{"compound": "XeF2 on alpha-cristobalite SiO2(101) bearing 4.9 surface Si-CH3 groups per nm²", "system": "coverage 0.61 per nm², reacted: split into XeCH3F (with CH3 from the surface, unbound) and F (on Si), 1 Xe-F bond opened", "method": "r2SCAN+rVV10", "remark": "not checked against measurements; other products may be lower", "reactive adsorption energy from the gas (negative if exothermic) [eV]": -2.15}
{"compound": "SiH3(NiPr2) adsorbed on the clean Ru(0001) surface", "system": "coverage 0.99 per nm², reacted: split into SiC6H14N (on Ru) and 3 × H (on Ru), 3 Si-H bonds opened", "method": "r2SCAN+rVV10", "remark": "this method missed its lab check; other products may be lower", "reactive adsorption energy from the gas (negative if exothermic) [eV]": -4.65}
{"compound": "butanal adsorbed on Si(100)-(2×1), with one H on each dimer atom", "system": "coverage 0.85 per nm², reacted: C4H9O (with H from the surface, on Si)", "method": "r2SCAN+rVV10", "remark": "not checked against measurements; other products may be lower", "reactive adsorption energy from the gas (negative if exothermic) [eV]": -1.90}
{"compound": "WF6 on an aminated monoclinic HfO2(001) slab with 3.8 bridging NH2 and 3.8 bridging OH per nm²", "system": "coverage 0.95 per nm², reacted: split into WNH2F5 (with NH2 from the surface, on Hf and O) and F (on Hf), 1 W-F bond opened", "method": "ωB97M-V//r2SCAN+rVV10", "remark": "not checked against measurements; the surface is metastable, as it has a lower form; other products may be lower", "reactive adsorption energy from the gas (negative if exothermic) [eV]": -2.12}
{"compound": "SiMe3Cl adsorbed on Ge(100)-(2×1), with one OH and one H on each dimer, and every OH on the same side of the row", "system": "coverage 0.78 per nm², reacted: split into SiC3H9 (on O) and Cl (unbound), 1 Si-Cl bond opened", "method": "ωB97M-V//r2SCAN+rVV10", "remark": "not checked against measurements; other products may be lower", "reactive adsorption energy from the gas (negative if exothermic) [eV]": -0.98}